DFT results

Crystal  Case  Functional  Remark  Result
amorphous In-Zn oxide (In:Zn = 1:5)  Zn atom (bonded to 4 O; 3.50 Å from the defect) at an O vacancy (charge +2; the missing O was bonded to 2 In and 2 Zn; nearest metals In at 2.2 Å, Zn at 2.2 Å, In at 2.4 Å, Zn at 2.5 Å and Zn at 3.2 Å)  HSE06 on r²SCAN geometries  such values missed their lab check; a learned potential made the glass; the structure isn't a minimum in HSE06  quadrupole coupling C_Q of ⁶⁷Zn 33.8 MHz
amorphous Ga-Zn oxide (Ga:Zn = 1:1)  Zn atom (bonded to 4 O at 1.97 to 2.20 Å), defect-free, quenched sample 7  LAK on r²SCAN geometries  such values missed their lab check; a learned potential made the glass  quadrupole coupling C_Q of ⁶⁷Zn 36.9 MHz
amorphous In-Ga-Zn-O (In:Ga:Zn = 1:3:6)  Zn atom (bonded to 4 O; 3.19 Å from the defect) at an O vacancy holding two H (charge +2; as one H on metal and a hydroxyl; the missing O was bonded to 1 Ga and 3 Zn; nearest metals Ga at 1.6 Å, Zn at 2.1 Å, Zn at 2.1 Å, Zn at 2.6 Å and In at 3.4 Å)  r²SCAN  such values missed their lab check; a learned potential made the glass  quadrupole coupling C_Q of ⁶⁷Zn 30.4 MHz; field-gradient asymmetry η 0.66
amorphous gallium zinc oxide with an atomic Ga:Zn ratio of 1:2  Zn atom (bonded to 3 O and 1 H; to 5 O without the defect; 1.72 Å from the defect) at an O vacancy holding one H (charge +1; as H on metal; the missing O was bonded to 1 Ga and 3 Zn; nearest metals Zn at 1.7 Å, Zn at 2.3 Å, Zn at 2.5 Å, Zn at 2.6 Å and Ga at 3.3 Å)  HSE06 on r²SCAN geometries  such values missed their lab check; a learned potential made the glass; includes a lasting rearrangement of the glass  quadrupole coupling C_Q of ⁶⁷Zn 7.0 MHz
amorphous In-Ga-Zn-O (In:Ga:Zn = 2:1:3)  Zn atom (bonded to 4 O; 3.79 Å from the defect) at an O vacancy (charge +2; the missing O was bonded to 3 In and 1 Zn; nearest metals In at 2.3 Å, In at 2.3 Å, In at 2.4 Å, Zn at 2.8 Å and Zn at 3.3 Å)  r²SCAN  such values missed their lab check; a learned potential made the glass  quadrupole coupling C_Q of ⁶⁷Zn 19.1 MHz; field-gradient asymmetry η 0.60
amorphous In-Zn oxide (In:Zn = 1:2)  Zn atom (bonded to 4 O; 3.80 Å from the defect) at an O vacancy holding one H (charge -1; as H on metal; the missing O was bonded to 3 Zn; nearest metals Zn at 1.7 Å, Zn at 1.7 Å, Zn at 2.8 Å, Zn at 3.1 Å and In at 3.1 Å)  r²SCAN  such values missed their lab check; a learned potential made the glass; it may ionize in a larger cell; metals trap two of the electrons, and in HSE06 such forms are almost never as stable as charge +1; includes a lasting rearrangement of the glass  quadrupole coupling C_Q of ⁶⁷Zn -14.6 MHz; field-gradient asymmetry η 0.60
amorphous gallium zinc oxide with an atomic Ga:Zn ratio of 1:5  Zn atom (bonded to 4 O; 2.87 Å from the defect) at interstitial H (charge -1; as H on metal; nearest metals Zn at 1.6 Å, Zn at 1.6 Å, Zn at 2.8 Å, Zn at 2.9 Å and Zn at 3.2 Å)  HSE06 on r²SCAN geometries  such values missed their lab check; a learned potential made the glass; usually not the lowest form at this charge; includes a lasting rearrangement of the glass  quadrupole coupling C_Q of ⁶⁷Zn 15.5 MHz
amorphous In-Ga-Zn-O (In:Ga:Zn = 1:1:4)  Zn atom (bonded to 4 O; 3.72 Å from the defect) at an O vacancy holding one H (charge -1; as H on metal; the missing O was bonded to 2 Ga and 2 Zn; nearest metals Zn at 1.3 Å, Ga at 1.9 Å, Ga at 2.4 Å, Zn at 2.5 Å and Zn at 2.9 Å)  LAK on r²SCAN geometries  such values missed their lab check; a learned potential made the glass; metals trap two of the electrons, and in HSE06 such forms are almost never as stable as charge +1  quadrupole coupling C_Q of ⁶⁷Zn 23.2 MHz
amorphous indium zinc oxide with an atomic In:Zn ratio of 1:3  Zn atom (with a share of the trapped electrons; neighbours O at 2.01, 2.05, 2.06 and 2.29 Å; nearest metal Zn at 2.63 Å; 1.67 Å from the defect) at an O vacancy with one H 2.5 Å away (charge -1; as H on metal; the missing O was bonded to 1 In and 3 Zn; the metals nearest to the vacant site are Zn at 1.5 Å, Zn at 1.7 Å, In at 2.1 Å, Zn at 2.1 Å and Zn at 3.1 Å)  r²SCAN  such values missed their lab check; a learned potential made the glass; it may ionize in a larger cell; metals trap two of the electrons, and in HSE06 such forms are almost never as stable as charge +1  quadrupole coupling C_Q of ⁶⁷Zn -21.5 MHz; field-gradient asymmetry η 0.50
amorphous In-Ga-Zn-O (In:Ga:Zn = 1:3:2)  Zn atom (bonded to 4 O; 3.83 Å from the defect) at an O vacancy holding two H (charge 0; as two H on metals; the missing O was bonded to 1 Ga and 3 Zn; nearest metals Zn at 1.7 Å, Zn at 2.0 Å, Ga at 2.3 Å, Zn at 2.9 Å and Ga at 3.2 Å)  HSE06 on r²SCAN geometries  such values missed their lab check; a learned potential made the glass  quadrupole coupling C_Q of ⁶⁷Zn -15.9 MHz
amorphous indium zinc oxide with an atomic In:Zn ratio of 2:1  Zn atom (bonded to 4 O at 1.92 to 2.07 Å), pristine, quenched model 8  r²SCAN with semicore states  such values missed their lab check; a learned potential made the glass  quadrupole coupling C_Q of ⁶⁷Zn 18.2 MHz
amorphous gallium zinc oxide with an atomic Ga:Zn ratio of 2:1  Zn atom (with a share of the trapped electrons; neighbours O at 1.98, 2.06 and 2.22 Å; nearest metal Ga at 2.49 Å; 3.62 Å from the defect) at an O vacancy holding one H (charge -1; as H on metal; the missing O was bonded to 2 Ga and 1 Zn; nearest metals Ga at 1.7 Å, Zn at 2.0 Å, Ga at 2.5 Å, Zn at 3.0 Å and Ga at 3.1 Å)  LAK on r²SCAN geometries  such values missed their lab check; a learned potential made the glass; metals trap two of the electrons  quadrupole coupling C_Q of ⁶⁷Zn 22.8 MHz; field-gradient asymmetry η 0.87